Calculated properties

clean Si(001)-2×1, band of the bend of GeH bonded to B, Ge and two Si (2 modes per cell) at the reacting site after the step BH3(g) → BH2* + H* (at the two atoms of one dimer (bare Ge and bare Ge)), 2.4 nm² cell by rev-vdW-DF2 (remark: the product may have lower forms) -> ω_harm (intensity-weighted mean) 526 cm⁻¹
alpha-quartz silicon(IV) oxide in P3221, no. 154, B–P complex (BSi–PSi), charge +1, C1 symmetry, local vibrational mode: the 2nd highest of 2, in a phonon gap by HSE06 at r²SCAN's lattice (remark: its lab check passed, but had no case like this) -> ν_harm 1020 cm⁻¹
corundum (aluminum(III) oxide), Ca–H complex (Ca_Al–H_i), charge +1, C1 symmetry, local vibrational mode: the 3rd highest of 3, a bend or wag of H across its bond to O by DFT-r2SCAN -> ν_harm 1026 cm⁻¹, harmonic wavenumber after ¹⁶O → ¹⁸O isotopic substitution of one oxygen atom 0.99 Å from the defect's hydrogen 1022 cm⁻¹
β-Si3N4(0001) with 6.0 NH2 and 6.0 NH per nm², band of the bend of NH bonded to two Si (the higher in wavenumber of 2 such; 2 modes per cell) at the reacting site after the step N-H* + SiMe2(NMe2)2 → N-SiMe(NMe2)2* + CH4, 1.5 nm² cell by DFT-PBEsol (remark: such values missed their lab check in r2SCAN+rVV10; the product may have lower forms) -> ω_harm (intensity-weighted mean) 1171 cm⁻¹